Computed values

With r²SCAN, we obtain for Pb5ZnGa6S15 (space group Ama2, No. 40) a m*_DOS (electrons) of 2.2 m_0, a conduction-band effective DOS at 300 K of 8.4e+19 cm^-3, an energy separation between the two lowest conduction bands of 0.00 eV, a hole effective mass of 2.4 m_0, a valence-band density-of-states effective mass of 4.7 m_0 and a 300 K effective density of valence-band states NV of 2.5e+20 cm^-3.